Simulation summary

Formula & Case & Functional & Remark & Log10 of the uptake rate on TiN(100) over that on SiO2 (150 °C) \\
\hline
clean TiN(100) versus amorphous SiO$_2$ with a surface OH density of 4.1 per nm² & initial uptake of tricarbonyl(trimethylenemethane)ruthenium after the inhibitor butanal (100 Pa; a layer with a one-molecule gap in each cell wherever it stays), under 10 Pa of precursor & transition-state theory on r2SCAN+rVV10 (no better than guessing on published processes) & this method missed its lab check on sticking probabilities; first steps on ideal surfaces, not a film's selectivity; one patch of a glass that a learned potential made; the reference surface relaxed to a lower form; the slab has a lower form; this approach missed its lab check on selectivity; uptake on TiN(100) is rough & -20.0 \\